Simulation summary

1. aqueous reaction CH3C(O)OOH + H14Si9 (SMILES [SiH2]1[SiH]2[SiH2][SiH]3[SiH2][SiH]1[SiH2][SiH]3[SiH2]2) → CH3COOH + H14OSi9 (SMILES O[Si]12[SiH2][SiH]3[SiH2][SiH]([SiH2][SiH]1[SiH2]3)[SiH2]2), 1 M undissociated species in pure water, implicit solvent only: ωB97M-V/SMD//B3LYP-D4 (remark: checked against only a few measurements) ΔG at 25 °C -397.9 kJ/mol, change in electronic energy on reaction -405.8 kJ/mol
2. reaction of Sn(OH)₃(NHSn(OH)₃) with H₂O₂ in water to yield Sn(OH)₃(OOH) and Sn(OH)₃(NH₂), 1 M undissociated species in pure water, implicit solvent only: LC-ωPBE-D3(BJ)/SMD//B3LYP-D4 (remark: checked against only a few measurements) ΔG at 25 °C 7.2 kJ/mol